Computed values

When trigonal PuFeSrO6 in P-31c, trigonal is calculated with r²SCAN+U shifted to the HSE06 gap, the refractive index at long wavelengths is 2.20, the electronic permittivity is 4.86, the refractive index at 589 nm is 2.38, the birefringence at long wavelengths is 0.241, the birefringence at 589 nm is 0.337 and the Abbe number is 6.0.
When monoclinic BeKP in C2/m, monoclinic is calculated with r²SCAN shifted to the HSE06 gap, the refractive index at long wavelengths is 2.33, the electronic permittivity is 5.41, the refractive index at 589 nm is 2.54, the birefringence at long wavelengths is 0.466, the birefringence at 589 nm is 0.665 and the Abbe number is 6.9.